Computed values

In₂ThLa₅ (space group P4/mmm, #123)
functional: DFT (r2SCAN)
density: 7.43 g/cm³
energy above competing phases: 35 meV/atom
cohesive energy: 4.15 eV/atom
states at Fermi level: 1.23 per eV per atom

defect chalcopyrite Ga₂CdSe₄
functional: r2SCAN+D4
density: 5.26 g/cm³
energy above competing phases: -19 meV/atom
experiment: density 5.32 g/cm³ (defect chalcopyrite)

NbNa₃SeS₃ (space group R3m, #160)
functional: r2SCAN+D3
density: 3.07 g/cm³
energy above competing phases: 16 meV/atom

PbPd₅Mg₂ (space group P4/mmm, #123)
functional: DFT (r2SCAN)
density: 10.06 g/cm³
energy above competing phases: 48 meV/atom
cohesive energy: 3.85 eV/atom
states at Fermi level: 0.21 per eV per atom

CaPd2Ge2 (space group I4/mmm)
functional: DFT (r2SCAN)
density: 7.05 g/cm³
energy above competing phases: -34 meV/atom
cohesive energy: 4.34 eV/atom
states at Fermi level: 0.50 per eV per atom

TiScN₂ (space group Fd3̄m, #227)
functional: DFT (r2SCAN)
density: 4.87 g/cm³
energy above competing phases: -2 meV/atom
cohesive energy: 6.64 eV/atom
states at Fermi level: 0.30 per eV per atom

AlZnLi₂ (space group Fm3̄m, #225)
functional: DFT (r2SCAN)
density: 3.02 g/cm³
energy above competing phases: 136 meV/atom
cohesive energy: 2.15 eV/atom
states at Fermi level: 0.26 per eV per atom

CaRb₂SiO₄ (space group Pmn2₁, #31)
functional: DFT (PBEsol)
density: 3.66 g/cm³